1. SiO2/Si(001) (model 3), Si dangling bond (backed by three Si, a centre of the Pb family) near the interface, 0.9 Å into the Si from interface 1, total charge +1, reaction: Si-F → bare Si + F in a nearby bond: HISS (remark: one path at one site in one model; more than one step, with one saddle converged; not checked against measurements) reverse barrier 1.93 eV